Simulation summary

- gaseous IrCl(PF3)2: ωB97M-V//PBE0-D3(BJ) spin multiplicity of the ground state 1
- reaction Ti(CH3CH(CH2)CH3)I3* + H* → TiI3* + CH3CH(CH3)CH3* on Al-terminated γ-TiAl(110): r²SCAN+rVV10//rev-vdW-DF2 (remark: this method puts whole depositions too far uphill; the slab's lower magnetic state isn't used) reaction energy relative to isolated adsorbed species, without coadsorbate interactions -0.13 eV
- polar orthorhombic (Pca21) Hf0.5Zr0.5O2 with S on 3.12% of the anion sites, stress-free, one quasi-random Hf16Zr16O62S2 cell, single domain, axis 1 the long one and 3 along the polarization as counted from fluorite: HSE (remark: not checked against measurements) C11 362 GPa, C22 378 GPa, C33 364 GPa, C23 126 GPa, C13 100 GPa, C12 146 GPa
- amorphous Si3N4 with 4.3 NH2 and 4.3 NH per nm², reaction N-H* + MoO2Cl2 → N-MoO2Cl* + HCl at a full inhibitor layer of butyltrihydroxysilane (bound by Si(nBu)(OH)3 + NH2* → SiC4H11O3* + NH3; 3.4 per nm²), less one molecule per cell,, 1.16 nm² cell: HSE06-D3(BJ)//r²SCAN+rVV10 (remark: not checked against measurements; an unconfirmed saddle; its edge-sharing tetrahedra may be unusually reactive; one patch of a glass that a learned potential made; the reference layer relaxed to a lower form; the slab has a lower form) transition-state level, with the zero of energy at the separated reactants -1.07 eV, activation barrier from the adsorbed state 0.31 eV
- MoO2Br* on the Si-terminated hexagonal MoSi2(10-11) surface: RPBE//rev-vdW-DF2 (remark: the same calculation in rev-vdW-DF2 missed its lab check on binding energies) Gibbs adsorption energy within the harmonic approximation at 200 °C and 10 Pa -1.74 eV, Gibbs adsorption energy within the harmonic approximation at 300 °C and 10 Pa -1.44 eV, Gibbs adsorption energy within the harmonic approximation at 400 °C and 10 Pa -1.13 eV
- a 3-layer stack of MoS2 in AbA BcB CaC stacking, sites lettered from the bottom, anions in capitals, doped by two symmetric gates, carriers at 300 K, atoms held fixed: r²SCAN+rVV10 (remark: not checked against measurements) fraction of free carriers localised on layer 1 from the bottom at an electron concentration of 1×10¹³ cm⁻² 0.56, fraction of free carriers localised on layer 2 from the bottom at an electron concentration of 1×10¹³ cm⁻² 0.24, fraction of free carriers localised on layer 3 from the bottom at an electron concentration of 1×10¹³ cm⁻² 0.20, fraction of free carriers localised on layer 1 from the bottom at an electron concentration of 3×10¹³ cm⁻² 0.49, fraction of free carriers localised on layer 2 from the bottom at an electron concentration of 3×10¹³ cm⁻² 0.18, fraction of free carriers localised on layer 3 from the bottom at an electron concentration of 3×10¹³ cm⁻² 0.33
- O/TiN(111) (1 ML in bulk-continuation N sites, 1/3 of the O present as OH), Ti atom (bonded to 4 Cl, and to O of the surface) of intact adsorbed TiCl4, coverage 1.08 per nm²: RPBE ΔSCF on r²SCAN+rVV10 geometries (remark: its lab check passed, but had no case like this; an idealized termination; its calibration, in a metal, may not carry over; less sure for a transition metal in a compound) Ti 2p3/2 BE (vs. EF, one-point calibration to experiment) 456.01 eV
- decomposition of surface-bound AlH3Cl to surface-bound AlH2Cl and hydrogen adatom on Ir(111): r²SCAN+rVV10//rev-vdW-DF2 (remark: the same calculation in rev-vdW-DF2 missed its lab check; a bond is so stretched that an adsorbate may be little more than its pieces; no saddle was found on the path) energy barrier of the proposed pathway from the adsorbed reactant 0.17 eV
- amorphous Si36N22C28H54 (SiCN:H, [H] = 39 at.%), one CO2 molecule, at one cell's bottleneck, in a ring of 13 Si, 10 C and 3 N atoms, centred 1.98 Å from the nearest atom of the undisturbed glass, closest contact O to H 2.27 Å: transition-state theory on r²SCAN+rVV10 (remark: not checked against measurements; the glass is a bond-switching model; may hold only below about 10^4 Pa; for the intact gas, which may also react with the glass; uncertain by an order of magnitude or more; a real film may be far more permeable) log10 of that cell's dilute-gas permeability in mol/(m s Pa) at 25 °C -19.1
- bare Ru(0001), dichlorobis(cyclopentadienyl)hafnium adsorbed on a full inhibitor layer of acetic acid (bound by AcOH → C2H3O2* + ½ H2; 7.6 per nm²), 1.57 nm² cell: transition-state theory on optB88-vdW//r²SCAN+rVV10 (remark: not checked against measurements; with estimated vibrations) common logarithm of k_des in s⁻¹ for the molecularly adsorbed species leaving intact at 150 °C 11.8, common logarithm of k_des in s⁻¹ for the molecularly adsorbed species leaving intact at 250 °C 13.0
- gas-phase reaction Al(CH3CH(CH2)CH3)2(N(CH3)2) → Al(CH3CH(CH2)CH3)(N(CH3)2)(CH3) + CH3CHCH2: CCSD(T)//PBE0-D3(BJ) (remark: not checked against measurements) enthalpy of reaction at 298 K 77.1 kJ mol⁻¹
- amorphous InGaZnO4 with a low mass density of 4.75 g cm⁻³, O vacancy holding one H (charge 0; as H on metal; the missing O was bonded to 2 In and 1 Zn; nearest metals Zn at 1.7 Å, In at 2.3 Å, In at 2.4 Å, Ga at 3.2 Å and Ga at 3.7 Å): r²SCAN (remark: not checked against measurements; a learned potential made the glass; this form is never the stable one in HSE06) root-mean-square width of the entire electron spin resonance spectrum arising from indium, gallium and hydrogen hyperfine interactions 493.1 mT, second-moment width √M2 of the full In, Ga and H ESR hyperfine envelope omitting the nucleus with the largest share of M2 34.8 mT, PR_spin (fraction of cell, ≈170 atoms) 0.034